## GaB4NP4 [R3m]
HSE06 results
calculated band gap: 0.0 eV

## YSb2O4Cl [P4/mmm]
LAK results
formation energy: -2.3 eV per atom

## Na2LaSbSe4 [P2/m]
PBEsol results
lowest optical phonon at the zone centre (negative if imaginary): 39.37 cm⁻¹

## TiNi2Si6 [P-3m1], -3% biaxial strain in the (0001) plane, other dimensions held
r2SCAN results
remark: doubtful
energy relative to the unstrained cell: 32.10 meV/atom

## Mg2Co2CuO5 [Amm2]
PBEsol results
remark: doubtful: it relaxed to a cell whose proportions differ from the given one's by over 8%
formation energy: -1.3 eV per atom

## W2SSe2Te [P3m1], +1.6% biaxial strain in the (0001) plane
GW (G0W0 from r2SCAN) results
calculated band gap: 0.8 eV

## wurtz-stannite Ag2CdSiS4
r2SCAN results
hole mass (harmonic mean over directions): 0.908 m_e

## SrNiO2 [Cmcm]
r2SCAN results
net magnetic moment: 0.5 μB per atom